Task: estimate the SOGGA result for AlBiS [Cmc2_1, No. 36] (under biaxial strain of -1% in the (001) plane).
Answer: mean atomic volume 26.0 Å³/atom